Calculated properties

Measurements on unstrained MnCo2Ge (Fm-3m) find an ordered moment of 3.61 μB (for Mn, spin moment, neutron scattering). According to LDA, MnCo2Ge (Fm-3m) (-4.5% biaxial strain in the (001) plane, other dimensions held) has a density of states within about 0.2 eV of the Fermi level of 0.534 states/eV per atom, a mean Fermi velocity of 3.424 10⁵ m/s, a spin polarisation near the Fermi level of 12.03 % and a largest spin moment on one atom of 2.770 μB.
At the r2SCAN level, RbTlPb₂Cl₆ (R3, No. 146) shows a mean electron effective mass of 1.03 electron masses.
According to BLYP, BeZn₃TeS₃ (Cm, No. 8) has a hole mass (harmonic mean over directions) of 0.374 m_e.
According to optB88-vdW, Ca₂AgIn (P4/mmm, No. 123) has a density of states within about 0.2 eV of the Fermi level of 0.678 states/eV per atom.
At the r²SCAN+D3(BJ)-ATM level, Ga₃GeCN₃ (Pm, No. 6) shows a static dielectric constant of 10.
At the MS1 level, NbMoSi4C6 (Pmm2) shows a formation energy of 0.1 eV per atom.
At the PBEsol level, BaCuZnIn (R3m, No. 160) (on the lattice of BaPtZnIn) shows a density of states within about 0.2 eV of the Fermi level of 0.679 states/eV per atom, a mean Fermi velocity of 4.121 10⁵ m/s, a Drude plasma energy (mean over directions) of 4.471 eV, a Drude plasma energy (in the basal plane) of 4.983 eV, a Drude plasma energy (along c) of 3.210 eV and a resistivity times mean free path, ρλ (mean over directions) of 16.04 10⁻¹⁶ Ω m².
At the v2-sregTM level, TiSiO₄ (F4̄3m, No. 216) shows a mean electron effective mass of 3.49 electron masses.
At the HSE06 level, NbIr (P4/mmm, No. 123) (-0.5% uniaxial strain along [100]) shows a lowest optical phonon at the zone centre (negative if imaginary) of 150.5 cm⁻¹.
At the PBEsol level, TiNb₂Sb (P4₂/mmc, No. 131) shows a formation energy of -0.4 eV per atom.
At the SCAN level, Mg₃Pt₂Au (P4/mmm, No. 123) (+1.5% biaxial strain in the (110) plane, other dimensions held) shows a density of states within about 0.2 eV of the Fermi level of 0.232 states/eV per atom.
At the LDA level, Cs₂CdGeS₄ (I4̄, No. 82) shows a volume of 28 Å³ per atom.